{"compound": "reaction AlH3(N(CH3)3)* → AlH2(N(CH3)3)* + H* on Al-terminated θ-CuAl2(001) precovered with 2.2 acac per nm²", "system": "1.83 nm² cell, acac: acetylacetonate", "method": "harmonic transition-state theory on r2SCAN+rVV10//rev-vdW-DF2", "remark": "the same calculation in rev-vdW-DF2 missed its lab check on clean surfaces' barriers; the layer has a lower arrangement that the search missed; the barrier may be too high, as the path starts above the reactants' lowest state; the layer rearranges into a higher form than its reference, and a lower one may exist; may be too fast, as any rise to the separated fragments isn't counted", "log₁₀ of the reaction probability per gas-surface collision at 300 °C, without blocking by the layer": -1.9}
{"compound": "the reaction Mo((CH3)3CN)2(N(CH3)2)2* → Mo(CH3C(CH2)(CH3)N)((CH3)3CN)(N(CH3)2)2* + H* on Mo(110) precovered with 9.1 H per nm²", "system": "1.75 nm² cell", "method": "harmonic transition-state theory on RPBE//rev-vdW-DF2", "remark": "may be too fast, as any rise to the separated fragments isn't counted", "log₁₀ of the reaction probability per gas-surface collision at 300 °C, without blocking by the layer": -22.6}